With r2SCAN meta-GGA, we obtain for orthorhombic Ag9Ba3In2 (#71) an average volume per atom of 25.0 Å³/atom.